Relaxed structures from a DFT study of MeCpH adsorbed on Ir(100)

They can include metastable forms and reference structures, such as a clean host or a free molecule. Learned potentials proposed many of the starting structures, and made any amorphous part.

A slab (C6H8Ir80), relaxed in rev-vdW-DF2 with the first 48 atoms held:
94
Lattice="10.9144 0 0 0 10.9144 0 0 0 25" pbc="T T F"
Ir 0 0 6
Ir 2.729 0 6
Ir 5.457 0 6
Ir 8.186 0 6
Ir 0 2.729 6
Ir 2.729 2.729 6
Ir 5.457 2.729 6
Ir 8.186 2.729 6
Ir 0 5.457 6
Ir 2.729 5.457 6
Ir 5.457 5.457 6
Ir 8.186 5.457 6
Ir 0 8.186 6
Ir 2.729 8.186 6
Ir 5.457 8.186 6
Ir 8.186 8.186 6
Ir 1.364 1.364 7.929
Ir 4.093 1.364 7.929
Ir 6.822 1.364 7.929
Ir 9.55 1.364 7.929
Ir 1.364 4.093 7.929
Ir 4.093 4.093 7.929
Ir 6.822 4.093 7.929
Ir 9.55 4.093 7.929
Ir 1.364 6.822 7.929
Ir 4.093 6.822 7.929
Ir 6.822 6.822 7.929
Ir 9.55 6.822 7.929
Ir 1.364 9.55 7.929
Ir 4.093 9.55 7.929
Ir 6.822 9.55 7.929
Ir 9.55 9.55 7.929
Ir 0 0 9.859
Ir 2.729 0 9.859
Ir 5.457 0 9.859
Ir 8.186 0 9.859
Ir 0 2.729 9.859
Ir 2.729 2.729 9.859
Ir 5.457 2.729 9.859
Ir 8.186 2.729 9.859
Ir 0 5.457 9.859
Ir 2.729 5.457 9.859
Ir 5.457 5.457 9.859
Ir 8.186 5.457 9.859
Ir 0 8.186 9.859
Ir 2.729 8.186 9.859
Ir 5.457 8.186 9.859
Ir 8.186 8.186 9.859
Ir 1.363 1.362 11.829
Ir 4.095 1.367 11.815
Ir 6.82 1.362 11.828
Ir 9.546 1.368 11.824
Ir 1.369 4.092 11.813
Ir 4.094 4.094 11.813
Ir 6.816 4.094 11.812
Ir 9.547 4.093 11.811
Ir 1.365 6.822 11.827
Ir 4.096 6.818 11.815
Ir 6.82 6.823 11.828
Ir 9.544 6.818 11.822
Ir 1.357 9.549 11.848
Ir 4.09 9.55 11.817
Ir 6.822 9.55 11.83
Ir 9.558 9.552 11.815
Ir 2.742 0.005 13.643
Ir 5.443 0.002 13.644
Ir 0.003 2.749 13.634
Ir 2.733 2.73 13.638
Ir 5.457 2.729 13.639
Ir 8.178 2.744 13.638
Ir 0.001 5.444 13.633
Ir 8.182 5.443 13.641
Ir 2.731 5.456 13.639
Ir 5.457 5.457 13.64
Ir 2.744 8.181 13.642
Ir 5.444 8.185 13.643
Ir 10.904 0.02 13.695
Ir 8.204 8.201 13.68
Ir 10.902 8.169 13.68
Ir 8.208 10.905 13.682
C 8.896 8.821 15.632
C 8.913 10.326 15.641
C 10.327 8.369 15.729
C 10.354 10.766 15.785
H 10.025 1.98 16.125
H 10.473 7.387 16.196
H 1.254 9.539 16.171
H 8.159 8.338 16.292
C 0.169 9.539 16.348
H 8.181 10.82 16.299
C 10.594 1.135 16.55
H 0.745 1.405 16.562
H 0.011 9.522 17.451
H 10.263 1.005 17.599

A slab (C6H8Ir80), relaxed in rev-vdW-DF2 with the first 48 atoms held:
94
Lattice="10.9144 0 0 0 10.9144 0 0 0 25" pbc="T T F"
Ir 0 0 6
Ir 2.729 0 6
Ir 5.457 0 6
Ir 8.186 0 6
Ir 0 2.729 6
Ir 2.729 2.729 6
Ir 5.457 2.729 6
Ir 8.186 2.729 6
Ir 0 5.457 6
Ir 2.729 5.457 6
Ir 5.457 5.457 6
Ir 8.186 5.457 6
Ir 0 8.186 6
Ir 2.729 8.186 6
Ir 5.457 8.186 6
Ir 8.186 8.186 6
Ir 1.364 1.364 7.929
Ir 4.093 1.364 7.929
Ir 6.822 1.364 7.929
Ir 9.55 1.364 7.929
Ir 1.364 4.093 7.929
Ir 4.093 4.093 7.929
Ir 6.822 4.093 7.929
Ir 9.55 4.093 7.929
Ir 1.364 6.822 7.929
Ir 4.093 6.822 7.929
Ir 6.822 6.822 7.929
Ir 9.55 6.822 7.929
Ir 1.364 9.55 7.929
Ir 4.093 9.55 7.929
Ir 6.822 9.55 7.929
Ir 9.55 9.55 7.929
Ir 0 0 9.859
Ir 2.729 0 9.859
Ir 5.457 0 9.859
Ir 8.186 0 9.859
Ir 0 2.729 9.859
Ir 2.729 2.729 9.859
Ir 5.457 2.729 9.859
Ir 8.186 2.729 9.859
Ir 0 5.457 9.859
Ir 2.729 5.457 9.859
Ir 5.457 5.457 9.859
Ir 8.186 5.457 9.859
Ir 0 8.186 9.859
Ir 2.729 8.186 9.859
Ir 5.457 8.186 9.859
Ir 8.186 8.186 9.859
Ir 1.361 1.373 11.817
Ir 4.094 1.36 11.809
Ir 6.825 1.373 11.817
Ir 9.551 1.379 11.819
Ir 1.365 4.091 11.823
Ir 4.093 4.093 11.807
Ir 6.82 4.09 11.822
Ir 9.55 4.102 11.849
Ir 1.348 6.808 11.835
Ir 4.093 6.827 11.807
Ir 6.836 6.81 11.833
Ir 9.551 6.815 11.837
Ir 1.367 9.551 11.81
Ir 4.094 9.555 11.81
Ir 6.818 9.552 11.81
Ir 9.55 9.553 11.812
Ir 2.746 2.725 13.634
Ir 5.441 2.727 13.636
Ir 2.751 5.456 13.631
Ir 5.437 5.457 13.63
Ir 0.006 8.213 13.632
Ir 2.736 8.192 13.635
Ir 5.45 8.19 13.636
Ir 8.18 8.215 13.63
Ir 0.002 10.91 13.634
Ir 2.731 10.913 13.636
Ir 5.456 10.913 13.637
Ir 8.184 10.911 13.634
Ir 0.029 2.679 13.676
Ir 8.16 2.679 13.674
Ir 8.143 5.508 13.748
Ir 0.044 5.51 13.767
C 8.812 4.136 15.473
C 10.303 4.141 15.475
C 8.354 5.481 15.839
H 8.259 3.257 15.871
H 10.857 3.257 15.865
C 10.773 5.478 15.885
H 9.561 7.309 16.128
H 1.943 5.012 16.282
H 7.386 5.603 16.334
C 9.548 6.239 16.394
H 1.477 6.696 16.629
C 1.133 5.652 16.669
H 9.532 6.176 17.503
H 0.958 5.388 17.729

A slab (C6H8Ir80), relaxed in rev-vdW-DF2 with the first 48 atoms held:
94
Lattice="10.9144 0 0 0 10.9144 0 0 0 25" pbc="T T F"
Ir 0 0 6
Ir 2.729 0 6
Ir 5.457 0 6
Ir 8.186 0 6
Ir 0 2.729 6
Ir 2.729 2.729 6
Ir 5.457 2.729 6
Ir 8.186 2.729 6
Ir 0 5.457 6
Ir 2.729 5.457 6
Ir 5.457 5.457 6
Ir 8.186 5.457 6
Ir 0 8.186 6
Ir 2.729 8.186 6
Ir 5.457 8.186 6
Ir 8.186 8.186 6
Ir 1.364 1.364 7.929
Ir 4.093 1.364 7.929
Ir 6.822 1.364 7.929
Ir 9.55 1.364 7.929
Ir 1.364 4.093 7.929
Ir 4.093 4.093 7.929
Ir 6.822 4.093 7.929
Ir 9.55 4.093 7.929
Ir 1.364 6.822 7.929
Ir 4.093 6.822 7.929
Ir 6.822 6.822 7.929
Ir 9.55 6.822 7.929
Ir 1.364 9.55 7.929
Ir 4.093 9.55 7.929
Ir 6.822 9.55 7.929
Ir 9.55 9.55 7.929
Ir 0 0 9.859
Ir 2.729 0 9.859
Ir 5.457 0 9.859
Ir 8.186 0 9.859
Ir 0 2.729 9.859
Ir 2.729 2.729 9.859
Ir 5.457 2.729 9.859
Ir 8.186 2.729 9.859
Ir 0 5.457 9.859
Ir 2.729 5.457 9.859
Ir 5.457 5.457 9.859
Ir 8.186 5.457 9.859
Ir 0 8.186 9.859
Ir 2.729 8.186 9.859
Ir 5.457 8.186 9.859
Ir 8.186 8.186 9.859
Ir 1.364 1.365 11.824
Ir 4.085 1.37 11.824
Ir 6.817 1.369 11.813
Ir 9.552 1.356 11.808
Ir 1.37 4.086 11.839
Ir 4.089 4.099 11.831
Ir 6.816 4.101 11.825
Ir 9.552 4.091 11.808
Ir 1.377 6.808 11.831
Ir 4.099 6.818 11.838
Ir 6.82 6.821 11.826
Ir 9.551 6.825 11.811
Ir 1.361 9.55 11.812
Ir 6.83 9.549 11.808
Ir 9.552 9.549 11.813
Ir 4.094 9.552 11.808
Ir 8.208 2.725 13.629
Ir 10.901 2.722 13.639
Ir 8.193 5.455 13.638
Ir 10.88 5.459 13.632
Ir 2.726 8.222 13.631
Ir 5.465 8.201 13.638
Ir 8.187 8.185 13.637
Ir 10.912 8.187 13.637
Ir 0.001 10.913 13.638
Ir 2.73 10.909 13.639
Ir 5.461 10.892 13.63
Ir 8.188 10.913 13.636
Ir 2.75 2.731 13.708
Ir 5.502 2.682 13.656
Ir 5.455 5.437 13.711
Ir 2.69 5.499 13.75
H 5.419 2.803 15.571
C 3.18 3.298 15.728
C 2.571 4.65 15.797
C 4.95 5.041 15.77
C 3.592 5.656 15.792
C 4.659 3.551 16.028
H 1.562 4.81 16.178
H 3.443 6.671 16.165
H 2.704 2.52 16.34
H 6.123 6.728 16.491
H 6.97 5.166 16.565
C 5.992 5.655 16.692
H 4.863 3.322 17.096
H 5.677 5.533 17.746
